Computed values

Q: What does r2SCAN give for In3Ga2As2Sb3 (R3m)?
A: The theoretical density is 5.486 g/cc, the nearest-neighbor distance averaged over all atoms is 2.664 angstrom, the lattice parameter a is 4.396 angstrom, the c-axis lattice parameter is 54.19 angstrom and the average distance from the Ga site to its 4 nearest neighbors is 2.635 angstrom.

Q: What does r2SCAN give for Pt3Mo (No. 166)?
A: The theoretical density is 18.50 g/cc, the nearest-neighbor distance averaged over all atoms is 2.738 angstrom, the lattice parameter a is 2.775 angstrom, the c-axis lattice parameter is 27.51 angstrom and the average distance from the Pt site to its 12 nearest neighbors is 2.798 angstrom.